Computed values

r²SCAN predicts that the (0001) surface of Al6TeO12 (P-31c) has a surface energy per unit area of 1.5 J m-2.
r²SCAN gives a (10-12)-oriented surface of GaZnY (P63mc, No. 186) a surface energy per unit area of 1.3 J m-2.
r²SCAN gives a (110)-oriented surface of ordered Hg0.25Cd0.75 (Pm-3m, No. 221) a surface energy per unit area of 0.4 J m-2.
r²SCAN predicts that the (10-11) surface of MgAl3 (R-3m) has a surface energy per unit area of 0.9 J m-2.